[r2SCAN ΔSCF on r2SCAN+rVV10 geometries] pristine C54 TiSi2(001), surface Ti atom (bonded to 8 Si, and to O and C of the adsorbate; 0.1 Å above the adsorbate-free surface's top heavy atom) beside reacted Co(CO)3(NO) (split into C3CoO3 (on Si and Ti), N (on Si and Ti) and O (on Si and Ti)), surface coverage 0.64 nm⁻² (remark: its lab check passed, but had no case like this; the thin slab distorts; the surface is metastable, as it has a lower form; its calibration, in a metal, may not carry over; other products may be lower): BE(Ti 2p3/2) relative to the Fermi edge with single-line experimental calibration = 454.05 eV
[PBE0-D3(BJ) on r2SCAN+rVV10 geometries] amorphous SiO2 with one OH group to six Si (modelled as Si36O75H6), reaction Si-O + CH3OH → Si-OCH3 + H-O of one molecule with one Si-O bond, lowest found in a search over such bonds (remark: the same calculation in r2SCAN+rVV10 missed its lab check on reaction energies; the glass is a bond-switching model): E(product) − E(empty glass) − E(free molecule) = -0.62 eV
[r2SCAN meta-GGA] Ta4N5 in I4/m, W on Ta's site: q_Bader(W) = 1.72 e, W magnetic moment = 0 μB, defect relaxation volume = -1.0 Å^3, closest W-N contact = 2.08 Å
[LAK on r2SCAN geometries] a-In-Ga-O (cation ratio In:Ga = 2:1), O atom (bonded to 3 In and 1 Ga; 2.95 Å from the defect) at an O vacancy holding one H (charge +1; as H on metal; the missing O was bonded to 4 In; nearest metals In at 2.2 Å, In at 2.2 Å, In at 2.4 Å, In at 2.6 Å and In at 3.6 Å) (remark: such values missed their lab check; a learned potential made the glass): ¹⁷O quadrupole coupling constant (C_Q) = -1.24 MHz
[r2SCAN+rVV10] hydrogenated a-C containing 36 atom % H (C96H54 supercell), reaction C=C + HBr → C(Br)-CH of one molecule with one C=C bond, at one 1.35 Å bond picked for a low transition state, with the attacked C bonded to 1 H and 2 C, and the double bond's other C to 1 H and 2 C at angles of 118° and 125° to the bond (remark: this method missed its lab check on reaction energies; the glass is a bond-switching model): reaction free energy (25 °C, 1 bar of each gas) = 0.41 eV, reaction free energy (400 °C, 1 bar of each gas) = 1.03 eV, reaction free energy (900 °C, 1 bar of each gas) = 1.85 eV
[r2SCAN on r2SCAN+rVV10 geometries] pristine W(110), surface W atom (bonded to H and 10 W, and to B of the adsorbate; level with the adsorbate-free surface's top heavy atom; one of 2 alike) beside the adsorbed product of the step B2H6 → H* + B2H5* (B2H6 dissociates at its B-H bond), surface coverage 0.88 nm⁻² (remark: the product may have lower forms): ground-state partial charge on W from Bader analysis = 0.20 e, atoms-in-molecules (AIM) charge on W with the core vacancy present and its charge counted = -0.41 e, max–min spread in initial-state W 4f7/2 chemical shifts among like atoms = 0.14 eV
[r2SCAN+rVV10] β-Si3N4(0001) with NH2 and NH coverages of 6.0 and 6.0 nm⁻², gain peak (mostly the symmetric B-H stretch of BH2 bonded to B and N) in the infrared difference spectrum (after less before, reacting groups only, field normal to the surface, 20 cm-1 line width) of the step N-H* + B2H6 → N-B2H5* + H2, cell covering 1.5 square nanometres (remark: such values missed their lab check in r2SCAN+rVV10; the product may have lower forms): harm. freq. = 2523 1/cm
[DD-PBE0 on HSE06 geometries] HfSiO4 in I41/amd, N on O's site next to N on O's site, charge +1, spin 1/2, about C1 symmetry, nucleus: Hf with 7 O at 2.09 to 2.28 Å and 1 N at 2.39 Å, 3.27 Å from the atom with the most spin (remark: a lower, rearranged state exists; the isotropic part lacks core polarization): isotropic hyperfine coupling constant of ¹⁷⁷Hf = 42.7 MHz, ¹⁷⁷Hf dipolar HFC A_dip (A∥ = A_iso + 2A_dip) = 5.17 MHz
[ωB97M-V//ωB97X-D3(BJ)] protolytic elimination of HCl from WCl5I + HI to form WCl4I2 in the gas phase (remark: this method missed its lab check on activation energies): H(TS) − H(separated reactants) at 298 K on the singlet (S = 0) surface = 110.5 kJ/mol
[DFT (PBEsol)] bare Ir(111) surface, band of the up-and-down vibration of H bonded to three Ir (one mode per cell) at the reacting site before the step NMe2* + H* → HNMe2 (earlier: HNMe2 dissociates at a bond to H), cell covering 1.0 square nanometres (remark: not checked against measurements): I_IR per cell (E ⊥ surface) = 0.1 km/mol
[rev-vdW-DF2] bond-breaking step HCOOH* → HCOO* + H* on fluorine-precovered ruthenium (0001), 11.8 F nm⁻², 1.02 nm² of surface per periodic cell: length of the breaking O-H bond in the transition state = 1.37 Å, absolute value of the transition-state imaginary frequency, frozen slab = 955 1/cm, transition-state net Bader charge of the adsorbate = -0.15 e, ZPE correction to E_a,fwd = -0.18 eV
[HSE06 on r2SCAN geometries] amorphous 1:1:2 indium-gallium-zinc oxide, Ga atom (neighbours O at 1.90, 2.00, 2.03, 2.09 and 2.17 Å; H at 1.72 Å; nearest metal In at 2.93 Å; 1.72 Å from the defect) at interstitial H (charge -1; as H on metal; nearest metals Ga at 1.7 Å, Zn at 2.2 Å, In at 2.2 Å, Zn at 2.8 Å and In at 3.1 Å) (remark: such values missed their lab check; a learned potential made the glass; usually not the lowest form at this charge; the sign means little, as η is near 1): ⁷¹Ga quadrupolar coupling constant C_Q = 22.7 MHz, electric field gradient asymmetry parameter = 0.96
[rev-vdW-DF2] clean rutile SnO2 (110) surface, ordered monolayer of the phosphonic acid C2H7O3P (R-PO(OH)2 → RPO3H* + H*, R = ethyl, H* on a surface anion), packing density 4.66 molecules/nm², 2 per supercell (remark: this kind of calculation missed its lab check; sensitive to the slab's thickness; such changes were mostly too negative; not every molecule is bonded to the surface): surface-dipole contribution to the work function change on coating (vacuum-level step, no band bending) = -2.02 eV
[PW6B95-D3(BJ)//ωB97X-D3(BJ)] the gas-phase ligand exchange Ti(CH3)2F2 + Al(CH3)3 → Ti(CH3)3F + Al(CH3)2F (remark: not checked against measurements): heat of reaction ΔH at 298 K = 20.2 kJ/mol
[rev-vdW-DF2//r2SCAN+rVV10] zinc-blende-structure ZnS(110), clean, etch step *ZnCl + HCl(g) → *ZnCl-Cl + H (on 1 S) (HCl splitting its H-Cl bond; once the site has reacted with 1 HCl), simulation cell with a 1.22 nm² cross-section parallel to the surface (remark: not checked against measurements; other bonds change too): ΔE of the same dissociation (separated reactants → most stable product found, not necessarily bonded as written) = -0.42 eV
[transition-state theory with Eckart tunneling on ωB97M-V//ωB97X-D3(BJ) (ωB97X-V for some structures)] protolytic elimination of HF from W(NH2)F5 + NH3 to form W(NH2)2F4 in the gas phase (remark: this method missed its lab check on rates): common logarithm of the limiting high-pressure reaction probability per collision at 100 °C = -14.0, common logarithm of the limiting high-pressure reaction probability per collision at 200 °C = -12.1, common logarithm of the limiting high-pressure reaction probability per collision at 300 °C = -10.9, common logarithm of the limiting high-pressure reaction probability per collision at 400 °C = -10.0
[RPBE//r2SCAN+rVV10] dimerized Si0.5Ge0.5(100)-(2×1) with all dimer atoms singly capped by chlorine, etch step (*Si)SiCl3 → *SiCl + SiCl2(g) (SiCl2 leaving; once the site has reacted with 2 Cl2), reacting Si with initial Si–Cl 2.05, 2.05, 2.06 Å and Si–Si 2.46 Å, 2.06 Å and 2.46 Å bonds cleaved, 1.22 nm² supercell (remark: r2SCAN+rVV10 missed its lab check on barriers; includes the strain of a crowded layer; one random arrangement of the alloy): ΔE‡ = 0.45 eV, effective barrier (largest energy rise from an earlier to a later state along the pathway, including desorption) = 0.45 eV
[RPBE//rev-vdW-DF2] TaBr5* → TaBr4* + Br* step on TaSi2(10-12) with Si termination and 6.5 Br per nm² preadsorbed, 1.53 nm² of surface per periodic cell (remark: only an estimate, as no saddle converged): transition-state energy relative to the gas-phase reactant = 2.02 eV
[r2SCAN meta-GGA] a-In-Zn-O (cation ratio In:Zn = 1:5), O vacancy holding one H (charge 0; as H on metal; the missing O was bonded to 1 In and 3 Zn; nearest metals Zn at 1.7 Å, Zn at 2.0 Å, Zn at 2.2 Å, In at 2.7 Å and Zn at 3.2 Å) (remark: not checked against measurements; a learned potential made the glass): standard deviation of the full EPR spectrum due to In, Ga and H hyperfine splittings = 6.6 mT, standard deviation of the full EPR spectrum due to In, Ga and H hyperfine splittings excluding the largest-contributing nucleus = 2.4 mT, spin participation ratio (as a fraction of a cell of about 150 atoms) = 0.066
[r2SCAN molecular dynamics] diantimony tritelluride (Sb2Te3), recoil event initiated on the tellurium sublattice, tetradymite, CN = 6 (Sb), 140-atom cell, T = 0 K, r2SCAN+rVV10 cell parameters, knock-on direction ≈3° off [10-10] and 36° off the line to a bonded neighbour, straight path missing the Sb atom 2.6 Å ahead by 1.9 Å, E_PKA = 10.9 eV, single trajectory: instantaneous KE of the primary recoil (t = 883.09 fs) = 0.28 eV
[r2SCAN+rVV10] lone Se atom on freestanding monolayer h-BN hosting a 21.8° tilt boundary of 5–7 rings with homonuclear N–N bonds, through-sheet diffusion saddle point, relaxed defect differs above and below, one side chosen as upper (remark: bonds of the sheet break open): wavenumber of the guest's highest vibration in the harmonic approximation (sheet immobilised) = 406 1/cm, 2nd highest harmonic wavenumber of the guest with the sheet frozen = 283 1/cm, 3rd-highest guest vibrational wavenumber in the frozen-sheet harmonic approximation, imaginary as negative = -161 1/cm
[r2SCAN+rVV10 on rescaled rev-vdW-DF2 geometries] hydrogen interstitial in the subsurface region of Rh(100), 10.4 H/nm² adlayer (6 per cell), weakest-bound atom placed in its most stable position 2.15 to 4.3 Å beneath the surface, all others adsorbed (remark: the same calculation in rev-vdW-DF2 missed its lab check on pure metals): E − E(H on surface) = 0.83 eV
[r2SCAN meta-GGA] wurtzite gallium mononitride in P6_3mc, hexagonal, complex of substitutional Si on the Ga site and substitutional Mn on the Ga site, charge 0, Cs symmetry, local vibrational mode: the highest of 8, mainly a stretch of N-Si: isotopic shift Δν in the harmonic approximation (³⁰Si relative to ²⁸Si at the Si atom of the defect) = -6.0 1/cm, isotopic shift in harmonic frequency on replacing ¹⁴N with ¹⁵N at a site 1.74 Å from the defect's Si = -18.9 1/cm
[PBEsol on HSE06 geometries] theta-aluminum(III) oxide, complex of a vacancy on the Al sublattice and substitutional N on the O site, charge 0, spin 1, on the Al site with 4 O at a mean 1.77 Å and the O site with 3 Al at a mean 1.83 Å, about Cs symmetry, nucleus: O with 3 Al at 1.76 to 1.89 Å, 2.35 Å from the atom with the most spin, mean of 2 alike: ¹⁷O hyperfine coupling (A_xx + A_yy + A_zz)/3 = -12.2 MHz, ¹⁷O anisotropic hfi parameter (A∥ − a)/2 = -5.54 MHz, eQV_zz/h at the ¹⁷O nucleus = 2.65 MHz, Voronoi spin population of the atom = 0.071 electrons
[r2SCAN with a full core hole] a-In-Ga-O (cation ratio In:Ga = 1:2), hydroxyl's O at interstitial H (charge +1) (remark: such values missed their lab check; a learned potential made the glass; some sites aren't minima in HSE06; some sites include a lasting rearrangement of the glass): O K-edge XAS centroid (528–548 eV, 1 eV broadening, calibrated to the measured ZnO peak, averaged over the 7 O sites bonded to 2 Ga) = 539.70 eV, center of gravity of the O K-edge absorption between 528 and 548 eV, averaged over the 7 sites with 2 In and 1 Ga nearest neighbors (1 eV broadening, calibrated against the experimental ZnO peak) = 539.54 eV, center of gravity of the O K-edge absorption between 528 and 548 eV, averaged over the 10 sites with 1 In and 1 Ga nearest neighbors (1 eV broadening, calibrated against the experimental ZnO peak) = 539.46 eV, center of gravity of the O K-edge absorption between 528 and 548 eV, averaged over the 4 sites with 1 In and 2 Ga nearest neighbors (1 eV broadening, calibrated against the experimental ZnO peak) = 539.71 eV, O K-edge XANES onset energy shift with respect to the same atom in the defect-free host, 32-site average = 1.74 eV, displacement of the oxygen K-edge absorption threshold energy from the same atom's defect-free value, minimum over 32 sites = 0.59 eV
[HSE06-D3(BJ)//r2SCAN+rVV10] bulk ZnF2 crystal in P42/mnm, etch reaction ZnF2(s) + 2 PMe3(g) → ZnF2(PMe3)2(g) (remark: only r2SCAN+rVV10 has a lab check's verdict): net reaction energy per atom removed = 0.62 eV
[DFT (PBEsol)] scandium trialuminide (Al3Sc) in Pm-3m, cubic, L1_2 structure, at 2 GPa hydrostatic tension, shear on (111) along [11-2], other stresses relaxed, stress and strain measured from the hydrostatically stretched state: shear component of the Cauchy stress at an imposed shear strain of 14% = 5.69 GPa, shear component of the Cauchy stress at an imposed shear strain of 17.5% = 6.04 GPa, shear component of the Cauchy stress at an imposed shear strain of 21% = 6.20 GPa, shear component of the Cauchy stress at an imposed shear strain of 22.8% = 6.04 GPa, shear component of the Cauchy stress at an imposed shear strain of 24.5% = 5.57 GPa
[r2SCAN ΔSCF] a-Ga-Zn-O (cation ratio Ga:Zn = 2:1), O atom (neighbours Ga at 1.81 Å (which has 4 O), Zn at 1.90 Å (4 O), Zn at 1.90 Å (4 O); 3.13 Å from the defect) at an O vacancy (charge +2; the missing O was bonded to 2 Ga and 2 Zn; nearest metals Ga at 2.1 Å, Zn at 2.2 Å, Ga at 2.4 Å, Ga at 3.5 Å and Zn at 3.5 Å) (remark: not checked against measurements; a learned potential made the glass; includes a lasting rearrangement of the glass; without the cell's charged background, about 0.2 eV higher per unit of positive charge): core-electron binding energy shift ΔCEBE of O 1s from the O mean in the defect-free film = -0.49 eV
[optB88-vdW on rev-vdW-DF2 geometries] bare m-ZrO2(-111) surface, ordered monolayer of the phosphonic acid C12H11O3P (R-PO(OH)2 → RPO3H* + H*, R = biphenyl-4-yl, H* on a surface anion), packing density 2.25 molecules/nm², 1 per supercell (remark: not checked against measurements; protons moved, so the layer isn't quite the equation's product): energy of reaction per attached molecule starting from the unfunctionalised substrate and the gas (negative if downhill) = -3.87 eV
[r2SCAN on HSE06 geometries] monoclinic HfO2 in P21/c, interstitial Rh, charge 0, spin 1/2, about C1 symmetry, nucleus: O with 3 Hf at 2.09 to 2.15 Å and 1 Rh at 2.17 Å, 2.17 Å from the atom with the most spin (remark: this charge is never the stable one; in a test radical the isotropic part was over 25% off the all-electron value): ¹⁷O hyperfine coupling (A_xx + A_yy + A_zz)/3 = -34.6 MHz, ¹⁷O anisotropic hfi parameter (A∥ − a)/2 = -9.53 MHz
[RPBE//rev-vdW-DF2] N2 adsorbed on Mo(110) precovered with 8.9 Cl per nm², 1.12 nm² cell (remark: the same calculation in rev-vdW-DF2 missed its lab check on clean surfaces; it binds differently on the clean surface): shift in adsorption energy vs. the clean surface (positive if weaker) = 0.84 eV
[HSE06 hybrid DFT] Ga_As near the Al2O3/In0.5Ga0.5As(001) heterointerface on the cation-terminated face, in In0.5Ga0.5As, 7.9 Å from Al2O3/In0.5Ga0.5As interface 2, lower cation-terminated In0.5Ga0.5As(001) face, site coordinated by 2 Ga and 2 In (remark: one site in one model; this method missed its lab check): effective U for charge state 0 = 0.48 eV, effective U for charge state -1 = 0.34 eV